First-principles data

Formula & Symmetry & Theory & Shear modulus μ [GPa] & Elastic modulus [GPa] \\
\hline
BiIn2S4 & No. 126 & r2SCAN & 13 & 33 \\